Simulation summary

- Ge₃Pb₃C₂ in Cm: HSE03+SOC calculated energy gap 0.00 eV
- AlSbO₄ in P2/c: HSE06+BSE RI at 589 nm (incl. excitons) 1.988